Simulation summary

At the HSE06 ΔSCF on r2SCAN geometries level, the Y_Al-Cl_O associate in alpha-aluminum oxide (R-3c, No. 167) (charge +1, atom: Y with 9 O at 2.02 to 3.00 Å and 1 Cl at 2.54 Å, part of the defect) (remark: such values missed their lab check, which had only other elements) shows a core-level Y 3d binding-energy shift (relative to Y on Al's site at charge 0) of 0.65 eV.
At the r2SCAN ΔSCF level, the O_i-Y_La associate in hexagonal lanthana (charge -2, on the O site with 4 La at 2.37 to 2.45 Å, atom: Y with 5 O at 2.21 to 2.33 Å, part of the defect) (remark: such values missed their lab check, which had only other elements) shows a core-level Y 3d binding-energy shift (relative to Y on La's site at charge 0) of -0.59 eV, an initial-state part of the Y 3d shift (relative to Y on La's site at charge 0) of -0.66 eV and a final-state (screening) part of the Y 3d shift (relative to Y on La's site at charge 0) of 0.07 eV.
At the PBEsol ΔSCF on r2SCAN geometries level, the Y_Hf-Sr_Hf associate in ordered Hf0.5Zr0.5O2 (Pc, No. 7) (polar orthorhombic phase, Hf and Zr in alternate (001) planes, charge -1, atom: Y with 8 O at 2.11 to 2.61 Å, part of the defect) (remark: such values missed their lab check, which had only other elements) shows a core-level Y 3d binding-energy shift (relative to Y on Hf's site at charge -1) of 0.07 eV.
At the PBEsol ΔSCF on r2SCAN geometries level, the Y_Hf-B_Si associate in tetragonal hafnium silicate (I41/amd, No. 141) (charge 0, atom: Y with 8 O at 2.18 to 2.64 Å, part of the defect) (remark: such values missed their lab check, which had only other elements) shows a core-level Y 3d binding-energy shift (relative to Y on Hf's site at charge -1) of 0.76 eV.
At the PBEsol ΔSCF on r2SCAN geometries level, the Y_Ca-Na_Ca associate in α-calcium fluoride (charge 0, atom: Y with 8 F at 2.22 to 2.30 Å, part of the defect) (remark: such values missed their lab check, which had only other elements) shows a core-level Y 3d binding-energy shift (relative to Y on Ca's site at charge +1) of -0.56 eV.